First-principles data

We ran LAK on r2SCAN geometries on an O atom (bonded to 1 In and 2 Zn; 2.99 Å from the defect) at an O vacancy (charge 0; the missing O was bonded to 1 In, 2 Ga and 1 Zn; nearest metals Ga at 1.7 Å, Ga at 1.7 Å, Zn at 1.8 Å, In at 2.7 Å and Ga at 3.2 Å) in amorphous indium gallium zinc oxide with an atomic ratio of In:Ga:Zn = 1:3:6 (remark: such values missed their lab check; a learned potential made the glass; the sign means little, as η is near 1) and found that its ¹⁷O quadrupole coupling constant (C_Q) is -3.18 MHz.
When Zr2Al (space group I4/mcm) (averaged over orientations, single crystal with fully diffuse surfaces) is calculated with RPBE + a Boltzmann size-effect model (remark: not checked against measurements; its bulk resistivity comes from a calculation that missed its lab check), the resistivity at 295 K for a film thickness of 5 nm is 65.3 uOhm cm, the resistivity at 295 K for a film thickness of 10 nm is 58.4 uOhm cm, the resistivity at 295 K for a film thickness of 20 nm is 55.2 uOhm cm and the resistivity at 295 K for a film thickness of 50 nm is 53.4 uOhm cm.
We ran r2SCAN on a Ga atom (neighbours O at 1.86, 1.88, 1.90, 1.98 and 1.98 Å; nearest metal Ga at 2.88 Å; 3.92 Å from the defect) at an O vacancy (charge +2; the missing O was bonded to 2 In and 1 Ga; nearest metals In at 2.1 Å, In at 2.7 Å, Ga at 3.0 Å, Ga at 3.1 Å and Ga at 3.2 Å) in In-Ga-O in the amorphous phase (In:Ga at. ratio 1:1) (remark: such values missed their lab check; a learned potential made the glass; includes a lasting rearrangement of the glass) and found that its nuclear quadrupole coupling constant C_Q of ⁷¹Ga is 11.4 MHz and its asymmetry parameter η of the electric field gradient tensor is 0.81.
When CHCHCCHO* + O* -> CHCHCCO* + OH* on Cu (111) is calculated with harmonic transition-state theory on rev-vdW-DF2 (remark: this method missed its lab check on barriers), the log10(kf/s⁻¹) at 200 °C, per site at unit coverages is -0.2, the log10(kf/s⁻¹) at 300 °C, per site at unit coverages is 2.2, the log10(kf/s⁻¹) at 400 °C, per site at unit coverages is 3.9 and the log10 of the reverse rate coefficient in s⁻¹ per surface site at 300 °C, for unit coverages of the reacting species is -0.9.